## Al2CaPd4Y [P-6m2, No. 187], La on the Y site (La_Y), 1/4 substitution
TPSS results
DOS near EF (about ±0.4 eV): 0.510 states/eV per atom

## Ta3Fe [Pm-3n]
HSE06 results
DOS near EF (about ±0.4 eV): 0.495 states/eV per atom

## W3Pt11 [Pm], neutral W vacancy (site 2 of 2), 28-atom cell
PBEsol results
DOS near EF (about ±0.4 eV): 0.770 states/eV per atom

## Cl6Cs2PbPd [Fm-3m, No. 225], neutral Pb antisite on the Pd site (Pb_Pd), 40-atom host supercell
PBEsol results
DOS near EF (about ±0.4 eV): 0.265 states/eV per atom

## AgAl4Cu2Ir [P3m1, No. 156], neutral Ag vacancy (V_Ag), 32-atom host supercell
PBEsol results
DOS near EF (about ±0.4 eV): 0.253 states/eV per atom

## 5H-AlCaSi [P-6m2, No. 187], Ti on the Ca site (Ti_Ca) (site 3 of 3), 1/15 substitution
LDA results
DOS near EF (about ±0.4 eV): 0.356 states/eV per atom

## Cu3Pt2Zn3 [Pmmm, No. 47], neutral Cu vacancy (V_Cu) (next to 2 Cu, 4 Pt and 6 Zn), 32-atom host supercell
PBEsol results
DOS near EF (about ±0.4 eV): 0.295 states/eV per atom

## AlC2Nb4Si [P-6m2, No. 187], In on the Si site (In_Si), 1/4 substitution
r2SCAN+SOC results
DOS near EF (about ±0.4 eV): 0.386 states/eV per atom